{"formula": "monoclinic HfO2", "sg": "P21/c", "case": "vacancy of O, charge +1, spin 1/2, on the O site with 3 Hf at a mean 2.08 Å, about C1 symmetry, nucleus: Hf with 7 O at 2.04 to 2.24 Å, 6.25 Å from the atom with the most spin", "xc": "DD-PBE0 on HSE06 geometries", "remark": "hardly checked against measurements for such a metal; the orbital term is left out, and may be large; the isotropic part lacks core polarization", "isotropic hyperfine coupling constant of ¹⁷⁷Hf [MHz]": 11.2, "axial part (A∥ − A_iso)/2 of the ¹⁷⁷Hf hyperfine tensor [MHz]": 0.48}